Computed values

formula & system & method & Voronoi atomic spin population ρ [electrons] \\
\hline
Si & Sn–In defect pair (Sn_Si–In_Si), charge 0, spin 1/2, about C3v symmetry, nucleus: Si with 3 Si at 2.33 to 2.35 Å and 1 In at 2.51 Å, 4.14 Å from the atom with the most spin, mean of 3 alike & r²SCAN on HSE06 geometries & 0.027 \\